transition-state theory on rev-vdW-DF2//r2SCAN+rVV10 predicts that the reaction MoCl5 → MoCl5* (between the inhibitors) at a full inhibitor layer of iodoethane (bound by EtI → C2H4* + I* + ½ H2; 2.7 per nm²) on clean tungsten (110) surface (1.48 nm² surface unit cell, gas-phase pressure of 10 Pa) (remark: not checked against measurements; from a constrained structure, not a true saddle; the inhibitors move aside, over an unknown barrier; the top may be a constrained point on the way into the layer; with estimated vibrations) has a log k_b (base 10, backward reaction, s⁻¹) at 400 °C of 5.7.

transition-state theory on r2SCAN+rVV10 gives the reaction [C4H9S]* + ZrCl4 → Cl* + [C4H9S]ZrCl3* at a full inhibitor layer of butanethiol (bound by BuSH → C4H9S* + ½ H2; 5.6 per nm²), less one molecule per cell, on bare TiN(100) (1.78 nm² cell, gas at 10 Pa) (remark: not checked against measurements; from a constrained structure, not a true saddle; in the adsorbed product the ligand only bridges to the surface; other bonds change too; the reference layer relaxed to a lower form; with estimated vibrations) a log k_b (base 10, backward reaction, s⁻¹) at 250 °C of -5.3.